Calculated properties

HfZr2PdNi3Sb4 in Pm
functional: r²SCAN
electronic density of states near the Fermi level (within about 0.4 eV): 0.444 states/eV per atom